Computed values

Compound & Symmetry & Method & Remark & Energy of mixing from In and Ge in the I4/mmm structure [meV/atom] \\
\hline
InGe & P4/mmm & rSCAN & doubtful: it includes the strain energy of another functional's geometry & 22.34 \\